First-principles data

Calculations on the point defect In_Sc^× (site 2 of 4) in Sc4In3N7 (space group Imm2, #44) (28-atom host supercell, chemical potentials taken from the elemental phases) with DFT (PBEsol) yield a formation enthalpy of 4.22 eV.
With r2SCAN+rVV10, we obtain for Zr5Fe4Co(110) surface (space group P4/mmm, #123) (6.6 Å thick film) a magnetic moment per atom of 0.54 Bohr magnetons per atom.
With HISS, we obtain for the point defect H_i^× in Zr5Cu3 (space group P4/mmm, #123) (32-site supercell) (remark: doubtful: the cells may differ in a second way, such as a distortion that only some of them made, so their differences needn't come from the stated change) a D(E) averaged from about 0.4 eV below to about 0.4 eV above EF of 0.593 states/eV per atom.
Calculations on Zr3TiSe4 (space group Fdd2) with DFT (PBEsol) (remark: doubtful: the cells may differ in a second way, such as a distortion that only some of them made, so their differences needn't come from the stated change) yield a ΔH_mix relative to TiSe (Pnma) and ZrSe (Pnma) of 24.95 meV atom⁻¹.